Calculated properties

Task: estimate the r2SCAN+rVV10 result for monoclinic KLiMg2Br6 in C2/c.
Answer: electron effective mass 0.40 m0

Q: What does r2SCAN+rVV10 give for monoclinic LiSrAcS3 in P21/m?
A: The electron effective mass is 0.53 m0.

Task: estimate the r2SCAN+rVV10 result for monoclinic Cs2Ag2SeS in P21/m.
Answer: electron effective mass 0.73 m0

Q: What does r2SCAN meta-GGA give for LaZn3As3 in R-3?
A: The electron effective mass is 0.55 m0.

Q: What does r2SCAN meta-GGA give for NaRa4Sb3O12 in Im-3m?
A: The electron effective mass is 0.35 m0.

Task: estimate the r2SCAN+rVV10 result for orthorhombic ZrGeTe3Se in Cmc21.
Answer: electron effective mass 0.35 m0

Task: estimate the r2SCAN meta-GGA result for Fr3OsO4 in I4/mmm.
Answer: electron effective mass 12.00 m0

Task: estimate the r2SCAN+rVV10 result for monoclinic C3H6N10O2 in Pc.
Answer: electron effective mass 21.00 m0

Task: estimate the r2SCAN meta-GGA result for CaAgAlF6 in P-31c.
Answer: electron effective mass 0.61 m0

Task: estimate the r2SCAN+U+rVV10 result for MnAl2I6Br2 in C2/m.
Answer: electron effective mass 2.50 m0

Task: estimate the r2SCAN meta-GGA result for monoclinic Ag2MoI4O14 in C2/c.
Answer: electron effective mass 3.20 m0

Q: What does r2SCAN meta-GGA give for CeDyS3 in Pnma?
A: The electron effective mass is 0.54 m0.

Task: estimate the r2SCAN+U result for monoclinic Ag3FeV2O8 in C2/c.
Answer: electron effective mass 5.20 m0

Task: estimate the r2SCAN meta-GGA result for PdV3O9 in C2/c.
Answer: electron effective mass 1.50 m0

Task: estimate the r2SCAN+rVV10 result for rhombohedral Na2PbHgCl6 in R3.
Answer: electron effective mass 1.20 m0

Task: estimate the r2SCAN+rVV10 result for orthorhombic AgPb2PaS5 in Cmc21.
Answer: electron effective mass 8.20 m0

Q: What does r2SCAN+rVV10 give for monoclinic Rb2SrCd2Te4 in C2/m?
A: The electron effective mass is 0.32 m0.

Q: What does r2SCAN meta-GGA give for tetragonal CeAcPa2O8 in I-4m2?
A: The electron effective mass is 3.70 m0.

Task: estimate the r2SCAN+rVV10 result for trigonal Cs3BaGe2Cl9 in P-3m1.
Answer: electron effective mass 0.65 m0

Q: What does r2SCAN meta-GGA give for monoclinic BaAu(SeO3)2 in C2/c?
A: The electron effective mass is 4.60 m0.

Q: What does r2SCAN+rVV10 give for orthorhombic NH4TiOF3 in Pma2?
A: The electron effective mass is 2.00 m0.

Task: estimate the r2SCAN+U result for cubic Be3Mn4Si3O12Te in P-43n.
Answer: electron effective mass 0.42 m0

Task: estimate the r2SCAN+rVV10 result for monoclinic C3H3O3N3 in C2/c.
Answer: electron effective mass 3.60 m0

Q: What does r2SCAN+rVV10 give for tetragonal Tl3Hg2Cl7 in I4/mmm?
A: The electron effective mass is 0.52 m0.